Calculated properties

At the r²SCAN level, Sc2RuZn (space group Fm-3m, cubic) shows an ε′(633 nm) of 6.1 and an imaginary part of the dielectric function at 633 nm of 13.
At the r²SCAN level, YSc2Ga6 (space group P6/mmm, hexagonal) shows an ε′(633 nm) of 7.7 and an imaginary part of the dielectric function at 633 nm of 21.
According to r²SCAN+rVV10, La2TeI2 (space group R-3m) has an ε′(633 nm) of -0.20 and an imaginary part of the dielectric function at 633 nm of 3.8.
At the r²SCAN level, ZrCoAl (space group P-62m, hexagonal) shows an ε′(633 nm) of 7.2 and an imaginary part of the dielectric function at 633 nm of 33.
According to r²SCAN, CoCrN2 (space group R3m) has an ε′(633 nm) of 2.8 and an imaginary part of the dielectric function at 633 nm of 18.
According to r²SCAN, ScNi2Pt (space group P4/mmm, tetragonal) has an ε′(633 nm) of 6.1 and an imaginary part of the dielectric function at 633 nm of 43.
At the r²SCAN level, BaCa2MgIn4 (space group R-3m, rhombohedral) shows an ε′(633 nm) of -13 and an imaginary part of the dielectric function at 633 nm of 19.
At the r²SCAN level, LaHfIn6 (space group P4/mmm) shows an ε′(633 nm) of -10 and an imaginary part of the dielectric function at 633 nm of 27.
At the r²SCAN level, ordered Y3Mg0.5Zn0.5 (space group I4/mmm, tetragonal) shows an ε′(633 nm) of -2.2 and an imaginary part of the dielectric function at 633 nm of 14.
At the r²SCAN level, Zr2Bi (space group C2/m, monoclinic) shows an ε′(633 nm) of 7.6 and an imaginary part of the dielectric function at 633 nm of 24.
At the r²SCAN+rVV10 level, CaAgBi (space group P-62m, hexagonal) shows an ε′(633 nm) of 24 and an imaginary part of the dielectric function at 633 nm of 17.
At the r²SCAN level, Pd8InGa2 (space group Immm, orthorhombic) shows an ε′(633 nm) of -6.5 and an imaginary part of the dielectric function at 633 nm of 22.
According to r²SCAN, TaNb2Pt3 (space group Pmma, orthorhombic) has an ε′(633 nm) of -5.8 and an imaginary part of the dielectric function at 633 nm of 34.
According to r²SCAN, ZrZnGa (space group P-6m2, hexagonal) has an ε′(633 nm) of 5.1 and an imaginary part of the dielectric function at 633 nm of 20.
According to r²SCAN, Ga4Al5 (space group Cmmm, orthorhombic) has an ε′(633 nm) of -53 and an imaginary part of the dielectric function at 633 nm of 29.
At the r²SCAN+rVV10 level, Ba2Ag3ZnBi4 (space group P-4m2, tetragonal) shows an ε′(633 nm) of 8.1 and an imaginary part of the dielectric function at 633 nm of 17.